{"compound": "(100)-oriented MoNiPt surface", "space_group": "Imm2, orthorhombic", "system": "4.0 Å thin film", "method": "PBE", "density of states N(E) averaged over approximately EF ± 0.2 eV [states/eV per atom]": 1.209}
{"compound": "Ru (ruthenium)", "system": "(0001)-oriented film, around 9 angstroms thick, outermost ruthenium swapped out for platinum", "method": "PBEsol", "density of states N(E) averaged over approximately EF ± 0.2 eV [states/eV per atom]": 0.978}
{"compound": "TaGe2", "system": "(0001) film, about 9 Å thick, with W for the outermost Ta", "method": "BLYP", "remark": "doubtful: the average over energy may be far from the value at the Fermi level itself, and can even change the other way", "density of states N(E) averaged over approximately EF ± 0.2 eV [states/eV per atom]": 0.619}
{"compound": "MoC", "space_group": "P63/mmc", "system": "(10-10) surface, 7.6 Å film", "method": "rVV10", "density of states N(E) averaged over approximately EF ± 0.2 eV [states/eV per atom]": 0.411}
{"compound": "(0001)-oriented AgLi2P surface", "space_group": "P63/mmc, hexagonal", "system": "19.0 Å thin film", "method": "revPBE", "density of states N(E) averaged over approximately EF ± 0.2 eV [states/eV per atom]": 0.071}
{"compound": "In (indium)", "space_group": "I4/mmm, tetragonal", "system": "(110) face, 19.5 Å thin film", "method": "PBE", "density of states N(E) averaged over approximately EF ± 0.2 eV [states/eV per atom]": 0.540}
{"compound": "(100)-oriented InNi2Sb surface", "space_group": "Pmn21, orthorhombic", "system": "5.7 Å thin film", "method": "PBE", "density of states N(E) averaged over approximately EF ± 0.2 eV [states/eV per atom]": 0.683}
{"compound": "(100)-oriented O4RuTi surface", "space_group": "P-421m, tetragonal", "system": "7.0 Å thin film", "method": "PBEsol", "density of states N(E) averaged over approximately EF ± 0.2 eV [states/eV per atom]": 0.782}
{"compound": "hcp palladium", "space_group": "P63/mmc, hexagonal", "method": "PW91", "density of states N(E) averaged over approximately EF ± 0.2 eV [states/eV per atom]": 2.445}
{"compound": "(001)-oriented Al3Ru2 surface", "space_group": "I4/mmm, tetragonal", "system": "14.3 Å thin film", "method": "LDA (VWN)", "remark": "doubtful", "density of states N(E) averaged over approximately EF ± 0.2 eV [states/eV per atom]": 0.210}
{"compound": "(100)-oriented MoNTi surface", "space_group": "I-4m2, tetragonal", "system": "8.4 Å thin film", "method": "optB88-vdW", "density of states N(E) averaged over approximately EF ± 0.2 eV [states/eV per atom]": 0.730}
{"compound": "HfSTe", "space_group": "P3m1, trigonal", "system": "2D sheet, 2 monolayers", "method": "PBE", "density of states N(E) averaged over approximately EF ± 0.2 eV [states/eV per atom]": 0.166}
{"compound": "2H-silver", "method": "LDA", "density of states N(E) averaged over approximately EF ± 0.2 eV [states/eV per atom]": 0.293}
{"compound": "CuPt-ordered InAs0.5Sb0.5", "method": "PBEsol+D3(BJ)", "density of states N(E) averaged over approximately EF ± 0.2 eV [states/eV per atom]": 0.042}
{"compound": "TiO", "space_group": "P-62m", "method": "PBE+rVV10L+U", "remark": "doubtful", "density of states N(E) averaged over approximately EF ± 0.2 eV [states/eV per atom]": 0.100}
{"compound": "CrMnTe2", "space_group": "P-3m1, trigonal", "method": "LDA", "density of states N(E) averaged over approximately EF ± 0.2 eV [states/eV per atom]": 0.609, "Fermi-surface average of vF [10⁵ m/s]": 3.996, "DOS spin polarization near EF [%]": 12.01, "largest local magnetic moment (spin contribution) [μB]": 4.248}
{"compound": "(010)-oriented ordered W0.5Mo0.5Si2 surface", "space_group": "Cmmm, orthorhombic", "system": "3.9 Å thin film", "method": "PBEsol", "density of states N(E) averaged over approximately EF ± 0.2 eV [states/eV per atom]": 1.100}
{"compound": "CoNiSi4", "space_group": "R-3m", "system": "(11-20) surface, 7.6 Å film", "method": "PBE", "remark": "doubtful", "density of states N(E) averaged over approximately EF ± 0.2 eV [states/eV per atom]": 0.403}
{"compound": "TiNiGeSi", "space_group": "Pmn21", "system": "(100) surface, 3.9 Å film", "method": "RPBE", "remark": "doubtful", "density of states N(E) averaged over approximately EF ± 0.2 eV [states/eV per atom]": 0.663}
{"compound": "beta1-NiZn", "space_group": "P4/mmm", "system": "(110) surface, 11.3 Å film", "method": "PBEsol", "density of states N(E) averaged over approximately EF ± 0.2 eV [states/eV per atom]": 0.395}
{"compound": "(010)-oriented cementite-type PPd3 surface", "system": "11.1 Å thin film", "method": "PBEsol", "density of states N(E) averaged over approximately EF ± 0.2 eV [states/eV per atom]": 0.356}
{"compound": "alpha-ThSi2-type lanthanum disilicide", "method": "r²SCAN+SOC", "density of states N(E) averaged over approximately EF ± 0.2 eV [states/eV per atom]": 0.476}
{"compound": "I2MgO2Sn", "space_group": "Pmm2, orthorhombic", "system": "2D sheet, 2 monolayers", "method": "PBE+D3", "density of states N(E) averaged over approximately EF ± 0.2 eV [states/eV per atom]": 0.316}
{"compound": "δ-Al3Pd2", "method": "PBE", "density of states N(E) averaged over approximately EF ± 0.2 eV [states/eV per atom]": 0.242}
{"compound": "(111)-oriented Co3Fe surface", "space_group": "Pm-3m, cubic", "system": "8.0 Å thin film", "method": "PBEsol", "density of states N(E) averaged over approximately EF ± 0.2 eV [states/eV per atom]": 1.020, "DOS spin polarization near EF [%]": -62.38, "largest local magnetic moment (spin contribution) [μB]": 2.715}
{"compound": "(110)-oriented LaNiSi surface", "space_group": "I41md, tetragonal", "system": "7.4 Å thin film", "method": "PW91", "density of states N(E) averaged over approximately EF ± 0.2 eV [states/eV per atom]": 0.713}
{"compound": "PtSi2Zr", "space_group": "Pmn21, orthorhombic", "method": "PBE", "density of states N(E) averaged over approximately EF ± 0.2 eV [states/eV per atom]": 0.278, "Hill shear modulus [GPa]": 50.39, "modulus of elasticity (Hill average) [GPa]": 136.7}
{"compound": "(110)-oriented C4Nb2TaTi surface", "space_group": "P4mm, tetragonal", "system": "8.8 Å thin film", "method": "PBEsol", "density of states N(E) averaged over approximately EF ± 0.2 eV [states/eV per atom]": 0.281}
{"compound": "MnP-type palladium monogermanide", "space_group": "Pnma, orthorhombic", "method": "PBE", "density of states N(E) averaged over approximately EF ± 0.2 eV [states/eV per atom]": 0.280}
{"compound": "MoS4Ta", "space_group": "Pmmn, orthorhombic", "system": "2D sheet, 1 monolayer", "method": "PBE+D3(BJ)", "density of states N(E) averaged over approximately EF ± 0.2 eV [states/eV per atom]": 0.445}
{"compound": "AlCo2Cu", "system": "(001)-oriented film, around 8 Å in thickness, indices relative to the ordered structure's axes", "method": "LDA (VWN)", "density of states N(E) averaged over approximately EF ± 0.2 eV [states/eV per atom]": 1.137, "DOS spin polarization near EF [%]": -46.10, "largest local magnetic moment (spin contribution) [μB]": 1.295}
{"compound": "(10-10)-oriented AlAu2Mg surface", "space_group": "P63/mmc, hexagonal", "system": "11.5 Å thin film", "method": "r²SCAN+D3(BJ)-ATM", "density of states N(E) averaged over approximately EF ± 0.2 eV [states/eV per atom]": 0.325}